Computed values

| Crystal | Space group | Case | Theory | Result |
|---|---|---|---|---|
| GeSb2Te4 | R3m | sheet, 2 layers | r²SCAN+rVV10 | mean NN distance 2.962 Å; thickness between the outermost atoms 25.15 Å; average layer-to-layer distance 14.12 Å |
| SrZrO2(11-20) slab | R3m | d_slab = 3.6 Å | r2SCAN | mean NN distance 2.186 Å; geometric slab thickness excluding atomic radii 2.240 Å; shortest nearest-neighbor distance 2.071 Å |
| InGaSb2 | Pmn21 | (100) surface, 4.4 Å film | LDA | mean NN distance 2.626 Å; geometric slab thickness excluding atomic radii 2.972 Å; shortest nearest-neighbor distance 2.576 Å |
| zinc metastannate(0 0 1) slab | C2/m | d_slab = 15.3 Å | PBE | mean NN distance 1.987 Å; geometric slab thickness excluding atomic radii 14.44 Å; shortest nearest-neighbor distance 1.889 Å |
| stishovite (silica) | - | (1 0 0) surface, d_slab = 10.5 Å | PBEsol | mean NN distance 1.741 Å; geometric slab thickness excluding atomic radii 10.19 Å; shortest nearest-neighbor distance 1.692 Å |
| CoNiGeSi(0 1 0) slab | Pmn21 | d_slab = 10.5 Å | PBEsol | mean NN distance 2.300 Å; geometric slab thickness excluding atomic radii 9.780 Å; shortest nearest-neighbor distance 2.254 Å |
| MgZnO2 | R-3m | (10-10) surface, 5.2 Å film | PBEsol | mean NN distance 1.912 Å; geometric slab thickness excluding atomic radii 6.123 Å; shortest nearest-neighbor distance 1.749 Å |
| Cs2LiVS4(1 0 0) slab | Fddd | d_slab = 4.4 Å | PBEsol | mean NN distance 2.467 Å; geometric slab thickness excluding atomic radii 4.135 Å; shortest nearest-neighbor distance 2.076 Å |
| sodium lanthanum oxide | - | (110)-oriented film, ~8 Å thick, outermost La replaced by Sm | PBE | mean NN distance 2.276 Å; thickness between the outermost atoms 6.546 Å; distance from a substituent to the closest unsubstituted atom of the slab 2.172 Å |
| E-phase TiNiSi(0 0 1) slab | - | d_slab = 13.9 Å | PBEsol | mean NN distance 2.373 Å; geometric slab thickness excluding atomic radii 12.67 Å; shortest nearest-neighbor distance 2.249 Å |
| WMoSi4 | P4/mmm | (110) surface, 4.5 Å film | r2SCAN | mean NN distance 2.518 Å; geometric slab thickness excluding atomic radii 2.610 Å; shortest nearest-neighbor distance 2.496 Å |
| TaPbSe2(11-20) slab | P-6m2 | d_slab = 8.5 Å | PBEsol | mean NN distance 2.638 Å; geometric slab thickness excluding atomic radii 7.207 Å; shortest nearest-neighbor distance 2.453 Å |
| SnGeSeTe(1 1 0) slab | P4mm | d_slab = 8.9 Å | PBEsol | mean NN distance 2.707 Å; geometric slab thickness excluding atomic radii 5.785 Å; shortest nearest-neighbor distance 2.484 Å |
| PdTe2 | Pa-3 | (001) surface, 13.3 Å film | PBE | mean NN distance 2.738 Å; geometric slab thickness excluding atomic radii 11.89 Å; shortest nearest-neighbor distance 2.724 Å |
| NbSiC2(10-10) slab | P63mc | d_slab = 13.9 Å | PBEsol | mean NN distance 1.921 Å; geometric slab thickness excluding atomic radii 12.78 Å; shortest nearest-neighbor distance 1.839 Å |
| NbAl(0 1 0) slab | Cmmm | d_slab = 12.9 Å | PBEsol | mean NN distance 2.770 Å; geometric slab thickness excluding atomic radii 10.67 Å; shortest nearest-neighbor distance 2.769 Å |